Simulation summary

## SiOCH model surface of methylated a-SiO₂ (2.8 Si-CH₃/nm², 1.4 OH/nm²), reaction FC6H4NH2 → C6H5FN* + H* (by N-H scission, opening one of the surface's Si-O bonds), surface cell area 1.45 nm²
r²SCAN+rVV10 results
remark: one patch of a glass that a learned potential made; the slab may have a lower form
dTS(H–O) of the bond formed in the reaction: 1.09 Å
dTS(N–Si) of the bond formed in the reaction: 1.84 Å
N–H separation at the saddle point for the bond that breaks: 1.48 Å
O–Si separation at the saddle point for the bond that breaks: 1.95 Å
lower limit on the imaginary-mode wavenumber at the TS: 438 cm-1
zero-point correction to the TS energy referenced to the separated reactants: -0.05 eV

## hydroxylated α-Al2O3(0001), with 15.3 bridging OH per nm², reaction O-H* + AlMe2(OiPr) → O-AlMe2* + iPrOH (first ligand exchange), cell area 1.37 nm²
r²SCAN+rVV10 results
TS bond length of the new H-O bond: 2.08 Å
TS bond length of the new Al-O bond: 1.83 Å
saddle-point distance R(O···H) of the bond broken in the reaction: 0.97 Å
saddle-point distance R(Al···O) of the bond broken in the reaction: 1.78 Å
imaginary wavenumber of the transition state (lower limit): 683 cm-1

## amorphous HfO2 with 6.7 OH per nm², reaction C11H19O2* + H* → Hthd at a full inhibitor layer of 2,2,6,6-tetramethyl-3,5-heptanedione (enol) (bound by Hthd + OH* → C11H19O2* + H2O; 1.7 per nm²), 1.19 nm² cell
r²SCAN+rVV10 results
remark: one patch of a glass that a learned potential made
dTS(H–O) of the bond formed in the reaction: 1.07 Å
O–H separation at the saddle point for the bond that breaks: 1.51 Å
shorter of the two scissile oxygen–hafnium bond distances at the transition state: 2.29 Å
longer of the two scissile O–Hf bond lengths in the TS geometry: 2.50 Å
lower limit on the imaginary-mode wavenumber at the TS: 616 cm-1
Ea(with ZPE) − Ea(without ZPE): -0.08 eV

## non-crystalline Ta₂O₅ with 4.7 surface OH per nm², reaction O-H* + Ti(OiPr)4 → O-Ti(OiPr)3* + iPrOH (first ligand exchange), 1.27 nm² supercell
r²SCAN+rVV10 results
remark: one patch of a glass that a learned potential made
transition-state interatomic distance of the H–O bond made in the reaction: 1.24 Å
transition-state interatomic distance of the Ti–O bond made in the reaction: 2.09 Å
R(O-H) in the transition-state geometry, bond broken: 1.18 Å
R(Ti-O) in the transition-state geometry, bond broken: 1.97 Å
lower bound on ν‡ (imaginary mode, absolute value): 976 cm-1

## hydroxylated monoclinic ZrO2(-111), with 4.5 bridging OH per nm², carrying the product of O-H* + RuO4 → O-RuO3(OH)*, reaction RuO3(OH)* + H2 → (RuO3(OH)·H2)* (with its H-H bond parted), surface cell area 1.33 nm²
r²SCAN+rVV10 results
H-O distance at the transition state (a bond that the reaction forms, shorter of two): 1.71 Å
H-O distance at the transition state (a bond that the reaction forms, longer of two): 1.72 Å
H-H distance at the transition state, for a bond that the reaction breaks: 0.80 Å
lower limit on the imaginary-mode wavenumber at the TS: 530 cm-1
zero-point correction to the TS energy referenced to the separated reactants: 0.10 eV

## native oxide of Co metal (wurtzite CoO(0001) model, 5.7 bridging OH groups per nm²), reaction O-H* + MoOF4 → O-MoF4(OH)*, surface cell area 1.40 nm²
r²SCAN+rVV10 results
remark: other bonds change too
dTS(H–O) of the bond formed in the reaction: 1.17 Å
dTS(Mo–O) of the bond formed in the reaction: 1.78 Å
O–H separation at the saddle point for the bond that breaks: 1.26 Å
lower limit on the imaginary-mode wavenumber at the TS: 845 cm-1